Calculations on Zr on the Lu site in LuNbO4 [P2/c, no. 13] with r²SCAN with HSE06 band edges (remark: further charges may be stable) yield a photoluminescence linewidth at 300 K for recombination of a valence-band hole with the defect in charge state 0 of 0.61 eV. With r²SCAN with HSE06 band edges, we obtain for antisite Si on the C sublattice in 3C-SiC [F-43m, no. 216] a (+/0) thermodynamic transition level above the valence band edge of 0.58 eV and a (+/0) thermodynamic transition level below the conduction band edge of 1.65 eV. Calculations on Si on the As site in Ag2VO2(AsO4) [P-1, no. 2] (Δμ at the growth limit of lowest defect ΔHf) with r²SCAN with HSE06 band edges yield a defect formation energy ΔHD,q (q = +1, EF = EV) of 2.61 eV, a defect formation energy ΔHD,q (q = 0, EF = EV) of 1.68 eV and a defect formation energy ΔHD,q (q = -1, EF = EV) of 2.61 eV. With r²SCAN+rVV10, we obtain for the (100) surface plane of zinc-blende GaSb [F-43m, no. 216] (terminated by half a layer of Ga over Sb, from the bulk band edges) an ionization potential (IP) of 4.4 eV. As measured, GaSb (F-43m) has an ionisation energy of 4.91 eV. Calculations on the Zn interstitial in monoclinic ZrO2 with r²SCAN with HSE06 band edges (remark: further charges may be stable) yield a ZPL energy for hole capture by the 0 charge state of 3.79 eV, a reorganisation energy λ for hole capture by a centre of charge 0 of 1.02 eV, an average phonon energy for hole capture in charge state 0 of 63 meV, a lower bound to the Huang-Rhys S factor for hole capture at a centre in charge state 0 of 16.2, a classical NMP hole-capture barrier (initial charge state 0) of 1.88 eV and a free-to-bound emission peak (radiative hole capture, initial q = 0) of 2.77 eV. With r2SCAN, we obtain for the (100) surface plane of antiperovskite Mn3IrN (terminated by MnIr over Mn2N) a work function Φ of 4.6 eV. Calculations on HgCd2Te2Se [Cmc21] with r²SCAN+rVV10 with HSE06 band edges yield a p-type Fermi-level pinning energy relative to the valence band maximum of -0.23 eV and an n-type pinning energy below the conduction band minimum of -0.33 eV. With HSE06, we obtain for a S-site vacancy in InPS4 [I-4, no. 82] (remark: further charges may be stable) a (2+/0) thermodynamic transition level above the valence band edge of 0.87 eV, a (2+/0) thermodynamic transition level below the conduction band edge of 2.63 eV, a (0/-) thermodynamic transition level above the valence band edge of 2.48 eV, a (0/-) thermodynamic transition level below the conduction band edge of 1.02 eV, a (-/2-) thermodynamic transition level above the valence band edge of 2.56 eV and a (-/2-) thermodynamic transition level below the conduction band edge of 0.94 eV. Calculations on K vacancy in K2GeF6 [P-3m1] (in the growth that favours it most) with r²SCAN with HSE06 band edges (remark: further charges may be stable) yield a defect formation energy ΔHD,q (q = 0, EF = EV) of 0.86 eV and a defect formation energy ΔHD,q (q = -1, EF = EV) of 3.40 eV. With r²SCAN with HSE06 band edges, we obtain for antisite Hf on the Ca sublattice in Sr3CaHf4O12 [Pm, no. 6] a ZPL energy for hole capture by the +1 charge state of 5.19 eV, a reorganisation energy λ for hole capture by a centre of charge +1 of 1.25 eV, an average phonon energy for hole capture in charge state +1 of 54 meV, a lower bound to the Huang-Rhys S factor for hole capture at a centre in charge state +1 of 23.0, a classical NMP hole-capture barrier (initial charge state +1) of 3.11 eV and a free-to-bound emission peak (radiative hole capture, initial q = +1) of 3.94 eV. Calculations on the (01-1) surface plane of C14H6K2O18Tb2 [P-1, no. 2] (terminated by H (out of HO) over half a layer of H, K, O, O (out of HO) and H) with r²SCAN+rVV10 (remark: 4f levels left out) yield a calculated surface electronic gap of 3.27 eV. With r²SCAN with HSE06 band edges, we obtain for a native Ti interstitial in orthorhombic Y2TiO5 [Pnma, no. 62] (remark: further charges may be stable) a PL FWHM (300 K, electron capture, initial charge +4) of 0.63 eV. With r²SCAN+rVV10, we obtain for BaCoP [P4/nmm, no. 129] a distance between the nearest cobalt and phosphorus atoms of 2.22 angstrom and a distance between the nearest barium and phosphorus atoms of 3.22 angstrom. With r²SCAN with HSE06 band edges, we obtain for La on the Ba site in Ba2CaPd3O6 [Fmmm, no. 69] (8f (0.25, 0.25, 0.25)) (remark: further charges may be stable) a (+/0) thermodynamic transition level above the valence band edge of 1.98 eV and a (+/0) thermodynamic transition level below the conduction band edge of 1.08 eV. With r²SCAN with HSE06 band edges, we obtain for S on the F site in Ca2NF [Fd-3m, no. 227] (remark: further charges may be stable) a PL FWHM (300 K, electron capture, initial charge 0) of 0.48 eV. With r²SCAN+rVV10, we obtain for Ta2RhS6 [C2/m, no. 12] an enthalpy of formation of -1.0 eV per atom.